Computed values

## GdSiBO5 (P21/c)
Boltzmann equation in r2SCAN results
remark: without scattering by spins
κ$_{ph}$ anisotropy ratio (max/min, 300 K, r2SCAN-BTE): 1.30
lattice contribution to the thermal conductivity along the least conducting axis at 300 K, calculated by solving the BTE with the r²SCAN functional: 5.30 W m-1 K-1
r2SCAN direction-averaged lattice thermal conductivity κ$_{L}$ at 300 K: 6.1 W m-1 K-1

## Hf$_{7}$CoAcBa$_{4}$Ra$_{3}$O$_{24}$ (No. 143)
DFT (r2SCAN) results
bulk modulus B$_{0}$: 150 GPa